Computed values

* (100) Co2GeSi surface (space group P2_1), 13.5 Å thin film: DFT (PBEsol) average distance from each atom to its closest neighbor 2.315 Å, slab thickness d between the centres of the outermost atoms 12.13 Å, shortest interatomic distance 2.261 Å
* (11-20) InAlO3 surface (space group R3c), 7.7 Å thin film: DFT-LDA average distance from each atom to its closest neighbor 1.893 Å, slab thickness d between the centres of the outermost atoms 6.926 Å, shortest interatomic distance 1.793 Å
* (001) tetragonal WSi2 surface, 7.9 Å thin film: DFT (PBE) average distance from each atom to its closest neighbor 2.568 Å, slab thickness d between the centres of the outermost atoms 6.412 Å, shortest interatomic distance 2.567 Å
* PbSn2O3 (space group P2_1/m), freestanding sheet, 2-layer stack: rev-vdW-DF2 average distance from each atom to its closest neighbor 2.207 Å, geometric thickness (center to center of the outermost atoms) 7.468 Å, average layer-to-layer distance 5.010 Å
* (11-20) CuInSTe surface (space group R3m), 4.2 Å thin film: DFT (PBEsol) average distance from each atom to its closest neighbor 2.379 Å, slab thickness d between the centres of the outermost atoms 2.997 Å, shortest interatomic distance 2.278 Å
* Ba4ZrSn3P4Cl4, freestanding sheet: DFT (PBEsol) average distance from each atom to its closest neighbor 2.772 Å, geometric thickness (center to center of the outermost atoms) 5.054 Å, lattice parameter a 8.588 Å, mean interatomic distance between tin and its 3 nearest neighbouring atoms 2.813 Å, mean interatomic distance between zirconium and its 3 nearest neighbouring atoms 2.467 Å
* (11-20) PbSnSeTe surface (space group R3m), 6.6 Å thin film: DFT (r2SCAN) average distance from each atom to its closest neighbor 2.798 Å, slab thickness d between the centres of the outermost atoms 4.558 Å, shortest interatomic distance 2.534 Å
* (010) NiSi surface (space group Pmmn), 11.4 Å thin film: DFT (r2SCAN) average distance from each atom to its closest neighbor 2.303 Å, slab thickness d between the centres of the outermost atoms 9.728 Å, shortest interatomic distance 2.256 Å
* Hf3S5Te (space group Cm), sheet, 2 layers: PBE+D3(BJ) average distance from each atom to its closest neighbor 2.558 Å, geometric thickness (center to center of the outermost atoms) 9.470 Å, average layer-to-layer distance 6.098 Å
* Au (space group Fm-3m), (111) surface, 7.1 Å film: DFT (r2SCAN) average distance from each atom to its closest neighbor 2.918 Å, slab thickness d between the centres of the outermost atoms 4.805 Å, shortest interatomic distance 2.918 Å
* (010) NbW surface (space group Cmmm), 9.1 Å thin film: DFT (PBE) average distance from each atom to its closest neighbor 2.737 Å, slab thickness d between the centres of the outermost atoms 6.898 Å, shortest interatomic distance 2.671 Å
* WMo2 (space group Fmmm), (001) surface, 6.7 Å film: DFT (PBEsol) average distance from each atom to its closest neighbor 2.655 Å, slab thickness d between the centres of the outermost atoms 4.283 Å, shortest interatomic distance 2.655 Å
* AsSbI6 (space group R3), freestanding sheet, 2-layer stack: PBE+D3(BJ) average distance from each atom to its closest neighbor 2.892 Å, geometric thickness (center to center of the outermost atoms) 10.21 Å, average layer-to-layer distance 6.759 Å
* (111) RuGe2 surface (space group Fm-3m), 6.8 Å thin film: DFT (PBEsol) average distance from each atom to its closest neighbor 2.478 Å, slab thickness d between the centres of the outermost atoms 4.770 Å, shortest interatomic distance 2.469 Å
* W3Ge2Si4, (100) film, about 12 Å thick ({112} on the underlying tetragonal axes), with Pt for the outermost Si: DFT-LDA average distance from each atom to its closest neighbor 2.496 Å, geometric thickness (center to center of the outermost atoms) 11.38 Å, substituent–host NN distance in the slab 2.393 Å
* (110) CoCuAl2 surface (space group P4/mmm), 6.1 Å thin film: DFT (PBEsol) average distance from each atom to its closest neighbor 2.450 Å, slab thickness d between the centres of the outermost atoms 4.193 Å, shortest interatomic distance 2.371 Å
* (11-20) InAlSb2 surface (space group P3m1), 8.9 Å thin film: DFT (PBEsol) average distance from each atom to its closest neighbor 2.697 Å, slab thickness d between the centres of the outermost atoms 7.527 Å, shortest interatomic distance 2.641 Å
* (11-20) LaYO3 surface (space group P-3m1), 3.8 Å thin film: DFT-LDA average distance from each atom to its closest neighbor 2.149 Å, slab thickness d between the centres of the outermost atoms 2.058 Å, shortest interatomic distance 2.079 Å
* (110) zinc-blende HgTe surface, 14.0 Å thin film: DFT (PBEsol) average distance from each atom to its closest neighbor 2.770 Å, slab thickness d between the centres of the outermost atoms 11.96 Å, shortest interatomic distance 2.754 Å
* TaN, (11-20)-oriented film, thickness ≈ 7 Å, V substituted for the outermost Ta: DFT (PBEsol) average distance from each atom to its closest neighbor 2.084 Å, geometric thickness (center to center of the outermost atoms) 5.428 Å, substituent–host NN distance in the slab 1.957 Å
* 1T-Nb2CS2, freestanding sheet, 3-layer stack: PBE+D3(BJ) average distance from each atom to its closest neighbor 2.327 Å, geometric thickness (center to center of the outermost atoms) 22.60 Å, average layer-to-layer distance 8.469 Å
* In3GaSe4 (space group Cm), freestanding sheet, 1 ML: PBE+D3(BJ) average distance from each atom to its closest neighbor 2.588 Å, geometric thickness (center to center of the outermost atoms) 5.372 Å, lattice parameter a 3.957 Å, lattice parameter b 6.867 Å
* (11-20) InGa2Al2Sb5 surface (space group R3m), 8.9 Å thin film: DFT (PBE) average distance from each atom to its closest neighbor 2.699 Å, slab thickness d between the centres of the outermost atoms 7.803 Å, shortest interatomic distance 2.665 Å
* Ti3SeS2 (space group Cm), (010) surface, 8.2 Å film: DFT (PBEsol) average distance from each atom to its closest neighbor 2.419 Å, slab thickness d between the centres of the outermost atoms 7.314 Å, shortest interatomic distance 2.338 Å